[r2SCAN meta-GGA] HfPdGa2 (P4/mmm): density of states within about 0.2 eV of the Fermi level = 0.395 states/eV per atom, mean Fermi velocity = 7.061 10⁵ m/s, Drude plasma energy (mean over directions) = 5.824 eV, Drude plasma energy (in the basal plane) = 6.072 eV, Drude plasma energy (along c) = 5.292 eV, resistivity times mean free path, ρλ (mean over directions) = 10.78 10⁻¹⁶ Ω m²
[GGA-PBEsol] AlPdRh₂ (P4/mmm, #123): density of states within about 0.2 eV of the Fermi level = 0.787 states/eV per atom, mean Fermi velocity = 4.272 10⁵ m/s, shear modulus (Hill average) = 86.15 GPa, Young's modulus (Hill average) = 229.4 GPa, elastic constant C11 = 313.4 GPa, elastic constant C12 = 157.0 GPa
[GGA-PBEsol] FeCr₃W₂ (Amm2, #38), using the W₂Cr₃Mo cell parameters: density of states within about 0.2 eV of the Fermi level = 1.003 states/eV per atom, spin polarisation near the Fermi level = 34.61 %, largest spin moment on one atom = 1.882 μB
[HISS] TiNbMo4 (P-3m1): density of states within about 0.2 eV of the Fermi level = 0.682 states/eV per atom, shear modulus (Hill average) = 88.68 GPa, Young's modulus (Hill average) = 237.3 GPa, elastic constant C11 = 383.3 GPa, elastic constant C12 = 173.3 GPa, elastic constant C13 = 202.8 GPa